Ac2MnO2Se2 (P-4m2) | HSE06 | calculated band-gap energy 3.2 eV
K3SrNp2O9 (P3m1), 237Np Mössbauer spectrum | r2SCAN | average isomer shift relative to NpAl2 -70 mm/s
CoTiTeO6 (P-31c) | r²SCAN+U | m*_DOS (electrons) 1.5 mₑ | CB effective density of states at 300 K 4.4e+19 cm⁻³ | energy offset of the next same-spin conduction band 0.02 eV | effective mass of holes 7.0 mₑ | density of states effective mass of holes 11 mₑ | hole effective density of states (Nv) at 300 K 9.7e+20 cm⁻³
Al3O3N (Pnma) | GW (G0W0 from r²SCAN) | calculated band-gap energy 7.2 eV
MnSi(BO3)2 (R-3) | r²SCAN+U shifted to the HSE06 gap | photon energy hν at the 1 per micron onset of direct absorption 6.41 eV | calculated onset energy in excess of the band gap Eg 0.11 eV | photon energy hν at the 10 per micron onset of direct absorption 7.82 eV | optical absorption coefficient for vertical transitions at a wavelength of 589 nm 0.00 per μm | ideal solar conversion efficiency of a 0.5 micron thick PV cell without phonon-assisted absorption 0.0 %
KTlSO4 (P21/m) | r2SCAN | ΔEf -1.7 eV/atom
YBO3 (yttrium borate) (Cmcm) | HSE06 | calculated band-gap energy 7.1 eV
Fe3NiRh2 (Cmmm) | r2SCAN | average partial charge on iron by Bader partitioning 0.57 e | average partial charge on nickel by Bader partitioning -0.31 e | average partial charge on rhodium by Bader partitioning -0.70 e